Calculated properties

Within HSE06, Si on In's site next to a vacancy of P in zinc-blende InP (F-43m) (charge +1, spin 1/2, about Cs symmetry, nucleus: P with 4 In at 2.55 to 2.57 Å, 6.27 Å from the atom with the most spin) (remark: the isotropic part lacks core polarization) is found to have a smallest-magnitude principal value of the ³¹P hyperfine tensor of 22.8 MHz, a ³¹P A-tensor principal component of second-largest magnitude of 23.3 MHz and a ³¹P HFC A$_{zz}$ (principal value of largest magnitude) of 41.7 MHz.